{"formula": "TiN(100) (clean surface)", "case": "reaction Ru(EtCp)(NC4H4) → C11H12NRu* + H* (by C-H scission, on the surface's metal atoms; Ru(EtCp)(NC4H4) = (ethylcyclopentadienyl)(pyrrolyl)ruthenium) at a full inhibitor layer of aniline (bound by aniline → C6H6N* + ½ H2; 4.5 per nm²), 1.78 nm² cell", "xc": "rev-vdW-DF2//r2SCAN+rVV10", "remark": "not checked against measurements; from a constrained structure, not a true saddle; its electronic state is in doubt; the inhibitors move aside, over an unknown barrier", "reaction barrier from the adsorbed state [eV]": 4.89}
{"formula": "(-111) facet of monoclinic HfO2 bearing 2.3 terminal and 2.3 bridging hydroxyl (OH) groups per square nanometer", "case": "bis(ethylcyclopentadienyl)ruthenium adsorbed on a full inhibitor layer of aniline (bound by aniline + OH* → C6H6N* + H2O; 4.6 per nm²), 1.31 nm² cell", "xc": "transition-state theory on HSE06-D3(BJ)//r2SCAN+rVV10", "remark": "not checked against measurements; with estimated vibrations", "common logarithm of k_des in s⁻¹ for the molecularly adsorbed species leaving intact at 150 °C": 11.8, "common logarithm of k_des in s⁻¹ for the molecularly adsorbed species leaving intact at 250 °C": 13.0}